Calculated properties

* ZrN [Fm-3m], Cr on Zr's site, rich limits set by the pure elements or spontaneous vacancies, ignoring other compounds: r2SCAN meta-GGA (remark: not checked against measurements) solution energy of Cr under Zr-rich conditions, relative to bulk Cr 2.60 eV, solution energy of Cr under N-rich conditions, relative to bulk Cr 0.38 eV
* amorphous SiOₓ with x = 1.5 (modelled as Si44O66), one NH3 molecule, at one cell's lowest site, centred 2.34 Å from the nearest atom of the undisturbed glass, closest contact N to Si 2.04 Å: r²SCAN on r²SCAN+rVV10 geometries (remark: not checked against measurements; the glass is a bond-switching model) energy of solution from the gas phase (negative if energetically favourable) -0.42 eV
* an extra Rh atom in amorphous SiO2 of low density, charge +1, Fermi level at mid-gap, mean over cells' lowest sites: HSE06 on r²SCAN geometries (remark: not checked against measurements; the glass is a bond-switching model) solution energy relative to an isolated Rh atom -1.47 eV
* V$_{2}$N [P$\bar{3}$1m], platinum dopant on a vanadium site: r2SCAN meta-GGA (remark: not checked against measurements) heat of solution of platinum (references: bulk Pt and bulk V) 3.21 eV